Calculated properties

formula  space group  method  result
Y3AuGa3  No. 12  r2SCAN  plasma energy ħω_p 2.36 eV; RMS Fermi velocity 3.59 ×10⁵ m/s; ρ·λ 34.6 ×10⁻¹⁶ Ω m²; ω_p,min 1.69 eV; plasma frequency along the direction where it is highest 3.10 eV; ρ_0λ along the best axis 21.7 ×10⁻¹⁶ Ω m²
Sr2CdP2  No. 36  r²SCAN+rVV10  4d-projected electron count per Cd site in the occupied bands 10; centre of gravity of the occupied Cd 4d states with respect to the top of the valence band -8.59 eV; 3p-projected electron count per P site in the occupied bands 4.8; centre of gravity of the occupied P 3p states with respect to the top of the valence band -1.58 eV
Cs2VCl4F2  No. 12  r²SCAN+U+rVV10 shifted to the HSE06 gap  long-wavelength limit of the optical refractive index n_∞ 1.76; high-frequency dielectric constant 3.10; refractive index at 589 nm 1.80; optical birefringence (λ → ∞) 0.100; birefringence at a wavelength of 589 nm 0.122; V-number 22
Mg3Ni2Pd  No. 123  r2SCAN  ε_2 at 3 eV excluding the intraband (Drude) term 11; ε_2 at 5 eV excluding the intraband (Drude) term 3.6
Pd3Au  No. 139  r2SCAN  plasma energy ħω_p 4.78 eV; RMS Fermi velocity 3.49 ×10⁵ m/s; ρ·λ 10.0 ×10⁻¹⁶ Ω m²; ω_p,min 4.37 eV; plasma frequency along the direction where it is highest 4.97 eV; ρ_0λ along the best axis 9.55 ×10⁻¹⁶ Ω m²
Sr2Ag5Ga5  No. 47  r2SCAN  mean Sr Bader volume 19.1 Å^3; mean Ag Bader volume 20.9 Å^3; mean Ga Bader volume 20.1 Å^3
BaAuZn2Al  No. 107  r2SCAN  unscreened free-carrier plasma energy ħω_p 4.41 eV; lowest bare plasma energy over all polarisations 4.26 eV; lowest plasmon excitation energy 10.42 eV; −Re(ε)/Im(ε) at a wavelength of 633 nm 0.80; fraction of incident sunlight absorbed by an opaque specimen 33 %; visible transmittance T_vis at a film thickness of 10 nm 27 %
Sc2W4Zn3C3  No. 15  r2SCAN  mean Bader charge on scandium atoms 1.60 e; mean Bader charge on tungsten atoms 0.82 e; mean Bader charge on zinc atoms -0.43 e; mean Bader charge on carbon atoms -1.72 e
LaPd2InGa2  P-3m1  r2SCAN  5d-projected electron count per La site in the occupied bands 2.0; occupied La 5d band center relative to the Fermi level -2.02 eV; 4f-projected electron count per La site in the occupied bands 0.1; occupied La 4f band center relative to the Fermi level -1.50 eV; 4d-projected electron count per Pd site in the occupied bands 9.3; occupied Pd 4d band center relative to the Fermi level -3.35 eV
Ni3Se4  P-1  r2SCAN  mean Ni Bader volume 11.2 Å^3; mean Se Bader volume 22.2 Å^3
CsCaUBr6  No. 163  r²SCAN+U  m_e* (∥ ab) 6.8 m_e
Ir5Al6  Immm  r2SCAN  position of the reflectivity dip 740 nm; reflectance at the dip 46 %
Eu2PBr  No. 166  r²SCAN+rVV10  density of electronic states at ε_F 0.40 per eV per atom
Sr2Ag5Ga4  No. 69  r2SCAN  density of electronic states at ε_F 0.38 per eV per atom
Y3Ru2Rh  No. 65  r2SCAN  R(450 nm) 36 %; R(550 nm) 44 %; R(633 nm) 49 %; R(650 nm) 50 %
Ta6MoPt  No. 139  r2SCAN  unscreened free-carrier plasma energy ħω_p 4.78 eV; lowest bare plasma energy over all polarisations 4.02 eV; lowest plasmon excitation energy 22.98 eV; −Re(ε)/Im(ε) at a wavelength of 633 nm 0.10; fraction of incident sunlight absorbed by an opaque specimen 36 %; visible transmittance T_vis at a film thickness of 10 nm 18 %